gas-phase dissociation SiMe(NH2)2 → SiMe(NH2) + NH2 | CCSD(T)//ωB97X-D3(BJ) (remark: not checked against measurements) | 0 K bond dissociation energy: 2.76 eV
the gas-phase dissociation MgH(iPr) → MgH + iPr | r2SCAN-D4//ωB97X-D3(BJ) (remark: not checked against measurements) | 0 K bond dissociation energy: 1.82 eV
gas-phase dissociation TiCl3(NHtBu) → TiCl3 + NHtBu | ωB97M-V//ωB97X-D3(BJ) (remark: not checked against measurements) | 0 K bond dissociation energy: 3.16 eV
gas-phase dissociation iPr-fmd → (CH3)2CHNCHNC(CH3)2 + H, parent molecule: the neutral radical of the N,N'-diisopropylformamidinato ligand | ωB97M-V//ωB97X-D3(BJ) (remark: not checked against measurements) | 0 K bond dissociation energy: 1.42 eV
TaCl5(C2H4) → TaCl4(C2H4) + Cl (gas phase) | PBE0-D3(BJ)//ωB97X-D3(BJ) (remark: not checked against measurements) | 0 K bond dissociation energy: 3.39 eV
ReO2Cl2 → ReO2Cl + Cl (gas phase) | PBE0-D3(BJ)//ωB97X-D3(BJ) (remark: not checked against measurements) | 0 K bond dissociation energy: 3.35 eV
the gas-phase dissociation Ru(PhEt)(dmbd) → Ru(dmbd) + PhEt, PhEt: ethylbenzene, dmbd: 2,3-dimethylbutadiene | ωB97M-V//ωB97X-D3(BJ) (remark: not checked against measurements) | 0 K bond dissociation energy: 3.13 eV
TaOCl2 → TaOCl + Cl (gas phase) | B2GP-PLYP-D3(BJ)//ωB97X-D3(BJ) (remark: not checked against measurements; a ground state's spin is unsure; lacks the spin-orbit correction) | 0 K bond dissociation energy: 5.41 eV